## CCCC* → 2 C2* on Mo(110)
r2SCAN+rVV10//rev-vdW-DF2 results
remark: the same calculation in rev-vdW-DF2 missed its lab check
activation barrier from the adsorbed reactant: 0.60 eV

## loss of one H atom from adsorbed CCHCHC(CH)CHC to the Ru(0001) surface, leaving CCHCHC(C)CHC* and H*
r2SCAN+rVV10//rev-vdW-DF2 results
remark: the same calculation in rev-vdW-DF2 missed its lab check
activation barrier from the adsorbed reactant: 0.39 eV